| Crystal | Method | C$_{12}$ [GPa] | C$_{44}$ [GPa] | Maximum local spin moment [μ_B] | Poisson's ratio (Voigt–Reuss–Hill average) | Longitudinal wave speed c$_{L}$ in a polycrystal [km s⁻¹] | Transverse sound velocity v$_{t}$ of the polycrystalline aggregate [km s⁻¹] |
|---|---|---|---|---|---|---|---|
| Heusler GaFeCo$_{2}$ | GGA-PBEsol | 181.8 | 145.8 | 2.722 | 0.307 | 6.163 | 3.253 |